Formula & Space group & Theory & Result \\
\hline
C36 HfFe2 & P63/mmc & hybrid DFT (HSE06) & calculated band gap 0.00 eV \\
trigonal In$_3$O$_2$Sc$_9$ & P$\bar{3}$m1 & DFT (r2SCAN) & mean Bader charge (Sc) 1.20 e; mean Bader charge (In) -2.41 e; mean Bader charge (O) -1.61 e \\
trigonal As$_2$Hf$_3$P$_2$Ti & P3m1 & DFT (r2SCAN) & bulk modulus 141 GPa \\
tetragonal Ba$_4$Zn$_3$ & I4/mmm & r2SCAN+rVV10 & states at the Fermi level 0.66 per eV per atom \\
kononovite (FMgNaO$_4$S) & - & DFT (r2SCAN) & bulk modulus 67 GPa \\
tetragonal In$_8$IrSc$_2$ & P4/mmm & DFT (r2SCAN) & unscreened plasma energy of free electrons 4.62 eV; least unscreened plasma energy over polarisations 3.60 eV; lowest plasmon 12.50 eV; plasmonic quality −ε1/ε2 at 633 nm 0.18; sunlight absorbed by an opaque piece 37 %; daylight through a 10 nm film 17 % \\
Ti5InGa4 & P4/mmm & DFT (r2SCAN) & absorption of a small sphere in water (400 to 700 nm) 15 μm²/μm³; absorption of a small sphere in water (700 to 1350 nm) 6.2 μm²/μm³ \\
Eu2Mo2O7 & R-3m & r2SCAN+U & magnetisation 1.31 T; spin polarisation at Fermi level 100 % \\
monoclinic La$_3$Rh$_2$Si$_4$ & C2/m & DFT (r2SCAN) & elastic constant (C11) 139 GPa; elastic constant (C12) 77.5 GPa; elastic constant (C13) 67.3 GPa; elastic constant (C22) 158 GPa; elastic constant (C23) 83.4 GPa; elastic constant (C33) 142 GPa \\
Zr3TcHg2 & P4/mmm & DFT (r2SCAN) & sizes of spin moments (with spin-orbit coupling, Zr) 0.00 μB \\
RbCaBrCl2 & P4mm & r2SCAN+rVV10 & electron density of states mass 0.41 m_e; effective density of conduction states at 300 K 6.7e+18 per cm³; distance to the next conduction band 0.47 eV; hole mass 2.1 m_e; hole density of states mass 6.2 m_e; effective density of valence states at 300 K 3.9e+20 per cm³ \\
rhombohedral Be$_2$F$_8$K$_2$Sr & R$\bar{3}$m & hybrid DFT (HSE06) & calculated least direct gap 9.76 eV; calculated band gap with spin-orbit coupling 9.68 eV \\
tetragonal Ta$_3$W$_2$ & I4/mmm & DFT (r2SCAN) & interband ε2 (0.5 eV) 57; interband ε2 (0.75 eV) 35; interband ε2 (1 eV) 22; interband ε2 (1.25 eV) 14; interband ε2 (1.5 eV) 14; interband ε2 (2 eV) 20 \\
orthorhombic Ag$_5$IrSc$_6$ & Cmmm & DFT (r2SCAN) & states at the Fermi level 0.68 per eV per atom \\
tetragonal Mg$_3$Sn$_5$ & P4/mmm & DFT (r2SCAN) & states at Fermi level with spin-orbit coupling 0.45 per eV per atom \\
ZrPd7Al2 & I4/mmm & DFT (r2SCAN) & reflectance (450 nm) 58 %; reflectance (550 nm) 63 %; reflectance (633 nm) 59 %; reflectance (650 nm) 59 % \\
orthorhombic Ce$_2$S$_6$U & Immm & r2SCAN shifted to the HSE06 gap & calculated onset above band gap 0.10 eV; onset of direct absorption at 10 per μm 1.46 eV; direct absorption at 589 nm 2.9 per μm; efficiency of an ideal solar cell 0.5 μm thick by direct absorption 29.9 % \\
LaNiPuO6 & P-31c & r2SCAN+U & mean Bader charge (La) 2.29 e; mean Bader charge (Ni) 1.35 e; mean Bader charge (Pu) 2.75 e; mean Bader charge (O) -1.06 e \\
GdIrSi3 & I4mm & DFT (r2SCAN) & mean Bader basin volume (Gd) 16.8 Å³; mean Bader basin volume (Ir) 26.0 Å³; mean Bader basin volume (Si) 14.4 Å³ \\
AgPdF5 & Immm & DFT (r2SCAN) & mean spins with what they induce (Ag) 0.35 μB \\
Ag4SeS & I41md & r2SCAN+rVV10 shifted to the HSE06 gap & refractive index at long wavelengths 2.77; electronic permittivity 7.69; refractive index at 589 nm 3.19; birefringence at long wavelengths 0.022; birefringence at 589 nm 0.182; onset of direct absorption at 1 per μm 2.06 eV \\
triclinic C$_{16}$H$_{19}$BrO$_3$ & P$\bar{1}$ & r2SCAN+rVV10 & formation energy -0.22 eV/atom \\
rhombohedral scandium trihydroxide & R$\bar{3}$ & DFT (r2SCAN) & elastic constant (C11) 143 GPa; elastic constant (C12) 35.8 GPa; elastic constant (C13) 53.1 GPa; elastic constant (C33) 124 GPa; elastic constant (C44) 67.9 GPa; elastic constant (C14) -21.6 GPa \\
RuIrSi2 & Cm & DFT (r2SCAN) & nearest neighbours (Ir–Si) 2.43 Å; nearest neighbours (Ru–Si) 2.44 Å \\